crystal, space group, method, computed E_g (direct) [eV], crystal density [g/cm3], E_hull (compound itself excluded from the hull) [meV/atom]
SrLa2O4, #227, DFT-HSE06, 5.16, 5.22, 61
Ag2InBSe4, I-4, DFT-HSE06, 1.65, 5.80, 30